At the LDA on r2SCAN+rVV10 geometries level, a free-standing (100) slab of antipolar orthorhombic (Pbca) ZrO2 with 6 cation layers (reference cell for hkl: 10.1 × 5.3 × 5.1 Å, adsorbate loading per face: 1 H2O per 27 Å²) (remark: the same calculation in r2SCAN+rVV10 missed its lab check; the bare film is only metastable) shows a ΔE per adsorbed H2O with respect to the clean film (negative when adsorption is favored) of -2.127 eV.

At the r2SCAN on r2SCAN+rVV10 geometries level, an unsupported 4-cation-layer (011) slab cleaved from ferroelectric o-HfO2 (Pca21) (polarized along c, with OH⁻ and H⁺ bound to the positive and negative surfaces respectively, each at a coverage of 1 per 37 Å²) (remark: not checked against measurements; the bare film is only metastable) shows a formation energy per pair of surface charges from the clean film and H2O (negative when energetically favoured) of -3.398 eV.